At the r2SCAN-L level, Cu3PSe4 (space group Pmn21) shows a computed E$_{LUMO}$ − E$_{HOMO}$ of 0.209 eV.